Calculated properties

We ran DFT-PBEsol on the band of the C-C stretch of CH bonded to two C and Hf (the lower in wavenumber of 2 such; 2 modes per cell) at the reacting site after the step O-H* + HfCp2Cl2 → O-Hf(C5H5)2Cl* + HCl on hydroxylated monoclinic HfO2(-111), with 2.3 terminal OH and 2.3 bridging OH per nm² (1.3 nm² cell) (remark: not checked against measurements; the product may have lower forms) and found that its absolute IR intensity A per cell (E-field perpendicular to the surface) is 0.4 km/mol. We ran optB88-vdW//rev-vdW-DF2 on the reaction Rh(CH2CHCHCH2)(Cp)* → Rh(Cp)* + CH2CHCHCH2* on Rh(111) precovered with 10.2 O per nm² (1.57 nm² cell) (remark: the same calculation in rev-vdW-DF2 missed its lab check on clean surfaces' barriers; any barrier to entering the layer is left out; DFT didn't follow the whole path) and found that its ETS − E(gas-phase reactant) is -0.87 eV. We ran hybrid DFT (HSE06) on H interstitial in an amorphous In-Sb mixed oxide (In:Sb = 5:1 by moles of metal) (site-averaged) (remark: a learned potential made the glass; not checked against measurements; the RPA puts such levels lower in energy; some of its traps are shallow in r2SCAN, and may ionise in a larger cell) and found that its transition level ε(+/-) measured down from the CBM is -0.89 eV and its EC − ε(+1/-1) after any downhill hop in each charge state is -0.94 eV. When MoSSe bilayer (SMoSe/SeMoS from the bottom) at the half-way registry between AbA BcB and AbA CaC (biaxial strain ε = +4%, site order: bottom to top, uppercase = anion) is calculated with r2SCAN+rVV10 (remark: not checked against measurements), the stacking energy relative to AbA BcB is 16.09 meV per unit cell and the interlayer gap Δz between the interfacial atomic planes is 3.349 angstrom. We ran DFT (r2SCAN) on the aluminum–vacancy complex (Al_Y–V_O) in cubic Y₂O₃ in Ia-3, cubic (charge state -2, at the Y site coordinated by 6 O at 2.25–2.33 Å) (remark: the vacancy's electrons may be shared out unevenly) and found that its Bader atomic charge at a single Y site (distance to defect centre: 3.1 Å) is 1.96 e, its Bader atomic charge at a single O site (distance to defect centre: 3.5 Å) is -1.43 e, its Bader atomic charge at a single O site (distance to defect centre: 3.6 Å) is -1.47 e, its Bader atomic charge at a single Y site (distance to defect centre: 3.6 Å) is 2.10 e, its Bader atomic charge at a single Y site (distance to defect centre: 3.7 Å) is 2.12 e and its average net Bader charge of 2 oxygen atoms at a distance of 3.7 Å from the defect centre is -1.48 e. We ran HSE06//r2SCAN+rVV10 on a single Au adatom on bare rutile TiO2(110) (remark: the same calculation in r2SCAN+rVV10 missed its lab check on barriers; depends on the slab's thickness) and found that its surface migration energy by the hopping mechanism, easiest direction is 0.212 eV. When an In atom (neighbours O at 2.11, 2.22, 2.27 and 2.42 Å; nearest metal Zn at 3.22 Å; 2.07 Å from the defect) with the most spin in its sphere at an O vacancy holding one H (charge 0; as H on metal; the missing O was bonded to 1 In, 1 Ga and 1 Zn; nearest metals Ga at 1.9 Å, Zn at 2.0 Å, In at 2.1 Å, In at 3.2 Å and In at 3.2 Å) in a-InGaZnO (In:Ga:Zn = 2:3:1) is calculated with LAK on r2SCAN geometries (remark: not checked against measurements; a learned potential made the glass; it may ionize in a larger cell; the isotropic part lacks core polarization; this form is never the stable one in HSE06), the isotropic hyperfine constant A_iso of ¹¹⁵In is 8297 MHz, the principal hyperfine parameter Aii of ¹¹⁵In (smallest in magnitude) is 8214 MHz, the A_mid(¹¹⁵In) (hyperfine principal value of intermediate magnitude) is 8217 MHz and the largest-magnitude principal value of the ¹¹⁵In hyperfine tensor is 8460 MHz. When the reaction Si3H8* + F* → SiH3SiH2SiH2* + HF* on Si-terminated tetragonal WSi2(112) precovered with 14.5 F per nm² (1.24 nm² cell) is calculated with rev-vdW-DF2 (remark: this method missed its lab check on clean surfaces' barriers; the surface itself rearranges; the layer rearranges into a lower form than its reference; the layer has a lower arrangement that the search missed; may include a further rebuilding of the surface), the activation energy relative to the separately adsorbed reactants is 1.93 eV. We ran r2SCAN+rVV10 on the lithium interstitial in cristobalite-like GeSe₂ in I-42d, tetragonal (remark: this charge state isn't settled) and found that its net atomic charge of Li from Bader analysis, defect charge state -1 is 0.88 e. We ran hybrid DFT (HSE06) on an N atom (bonded to 1 Si at 1.77 Å and 3 Ga at 1.93 to 2.00 Å; bonded to the added Si; 1.6 Å into the GaN from the interface at the Ga face (0001) of GaN) at a Ga dangling bond (backed by three N) with Si in place of the Ga (charge +1; spin moment 1 μB; 0.9 Å into the GaN from the interface at the Ga face (0001) of GaN) in a stack of SiO₂/GaN stack with interfaces on the polar GaN faces (remark: one small model of the interface) and found that its N IAO charge (ground state) is -0.92 e. We ran r2SCAN-D4/SMD//B3LYP-D4 with no outer waters on the aqueous equilibrium [Rh(H2O)6]³⁺ + C3H3N2⁻ ⇌ [Rh(C3H4N2)(OH)(H2O)4]²⁺ + H2O (ligand, in any protonation state: imidazole) (remark: the same calculation in ωB97M-V/SMD missed its lab check; the method's mean absolute error on like measurements is 10.1 log units) and found that its log10 of the complex formation constant at 25 °C is 36.8. We ran HSE06 on r2SCAN geometries on a Zn atom (bonded to 3 O; 3.69 Å from the defect) at interstitial H (charge -1; as a hydroxyl; nearest metals Ga at 2.4 Å, Ga at 2.6 Å, Ga at 2.8 Å, Ga at 2.9 Å and Ga at 3.1 Å) in amorphous Ga-Zn oxide (Ga:Zn = 2:1) (remark: such values missed their lab check; a learned potential made the glass; metals trap two of the electrons) and found that its ⁶⁷Zn quadrupolar coupling constant C_Q is 50.9 MHz. When the chlorine interstitial in NbC in Fm-3m, cubic (minimum-energy configuration, Cl_C plus kicked-out C, Cl coordination 6 Nb + 6 C, off-lattice host C, μ_Cl from HCl (reactant) and H₂ (product)) is calculated with DFT (r2SCAN) (remark: not checked against measurements; the defect's cell may have distorted, which slightly raises its energy; the small cell strains the interstitial, raising its energy), the energy of solution ΔE_sol (ZPE not included) is 7.61 eV and the dissolution energy including zero-point vibrational energy is 7.62 eV. When SiH₂CH₃ on Si-terminated C54 TiSi₂(111) with preadsorbed N(CH₃)₂ (3.7 nm⁻²) (supercell area of 1.36 nm²) is calculated with rev-vdW-DF2 (remark: this method missed its lab check on clean surfaces), the reaction energy to form it from the gases CH₄, SiH₄ and H₂ is 0.19 eV and the E_ads − E_ads(clean surface), positive if weaker is 0.48 eV. When chromium diffusion by exchange with a vacancy in Ni₂Al₃ in P-3m1, trigonal (on the Ni sublattice, in a pair with one Ni vacancy) is calculated with DFT (r2SCAN) (remark: not checked against measurements), the solute–vacancy binding enthalpy at 0 K (positive when the pair is bound) is 0.29 eV. We ran optB86b-vdW on r2SCAN geometries on lanthanum diffusion by exchange with a vacancy in IrAl in Pm-3m, cubic (on the Al sublattice, in a pair with one Al vacancy) (remark: not checked against measurements; an upper bound; activation energies built on it missed their lab check) and found that its 3D migration barrier is 1.97 eV and its highest saddle-point energy for solute jumps, relative to the most stable solute–vacancy pair is 0.35 eV. We ran HSE06 (relaxed in HSE06) on F occupying the oxygen site in amorphous 1:3:2 In-Ga-Zn oxide (site mean, EF set to the CBM, μ values = ½E(F₂) and ½E(O₂)) (remark: a learned potential made the glass; not checked against measurements) and found that its E_form, charge state +1 is -0.25 eV. When the nitrogen interstitial in Ta₂AlC in P6₃/mmc, hexagonal (most favorable position, N surrounded by 3 Al and 2 Ta atoms, supplied by NH₃ decomposition with H₂ evolution) is calculated with RPBE on rescaled r2SCAN geometries (remark: not checked against measurements), the energy of solution ΔE_sol (ZPE not included) is -0.12 eV and the energy of dissolution (r2SCAN ZPVE included) is -0.51 eV. When a surface Al atom (bonded to 3 O, and to S of the adsorbate; 0.2 Å below the adsorbate-free surface's top heavy atom) beside intact adsorbed EtSH on Al₂O₃ (amorphous, bare surface) (0.90 nm⁻² coverage) is calculated with PBEsol ΔSCF on r2SCAN+rVV10 geometries (remark: its lab check passed, but had no case like this; one small patch, and a learned potential made the glass; at best metastable, as a reacted form is lower), the Al 2p3/2 core-level shift with respect to the substrate line is -0.61 eV. When Ir on Mo's site in MoN in Pnma (rich limits set by the pure elements or spontaneous vacancies, ignoring other compounds) is calculated with DFT (r2SCAN) (remark: not checked against measurements; the perfect host can distort, which makes this less sure), the Ir impurity formation energy in the Mo-rich limit, referenced to bulk Ir is 3.36 eV and the Ir impurity formation energy in the N-rich limit, referenced to bulk Ir is 2.34 eV. We ran HSE06 on r2SCAN+rVV10 geometries on Pca2₁ Hf₀.₅Zr₀.₅O₂ with 3.12% Y on cation sites and 1.56% H on anion sites (stress-free, one SQS (Zr₁₆Hf₁₅YO₆₃H), homogeneous switching, polar layers become spacers and spacers become polar) (remark: another path to the same state is lower) and found that its calculated band-gap energy (at the transition state) is 6.03 eV. We ran rev-vdW-DF2 on the band of the C-N stretch of N bonded to C and Mo (mixed with the rock of CH3 bonded to C; skeletal bend at C bonded to three C and N; the 2nd highest in wavenumber of 3 such; one mode per cell) at the reacting site after the step Si-H* + Mo(NtBu)2(NMe2)2 → Si-Mo(NtBu)2(NMe2)* + HNMe2 on Si(100)-(2×1), with one H on each dimer atom (1.2 nm² cell) (remark: not checked against measurements; the product may have lower forms) and found that its absolute IR intensity A per cell (E-field perpendicular to the surface) is 0.0 km/mol. When 6.25 cat% Al-doped polar orthorhombic ZrO₂ (Pca21) with charge-compensating vacancies on 1.56% of the oxygen sites and dopants sequentially filling neighboring cation layers perpendicular to the c axis (zero external stress, Zr₃₀Al₂O₆₃ periodic cell, one domain, index 1 for the long axis and 3 for the polar axis, pointing along P relative to fluorite) is calculated with r2SCAN+rVV10 (remark: not checked against measurements), the C11 is 325 GPa, the C22 is 380 GPa, the C33 is 379 GPa, the C23 is 127 GPa, the C13 is 97 GPa and the C12 is 128 GPa. When bismuth diffusion by exchange with a vacancy in TiC in Fm-3m, cubic (on the C sublattice, in a pair with one C vacancy) is calculated with optB86b-vdW on r2SCAN geometries (remark: the same calculation in r2SCAN missed its lab check), the activation energy for diffusion with a frozen-in vacancy concentration is 2.99 eV.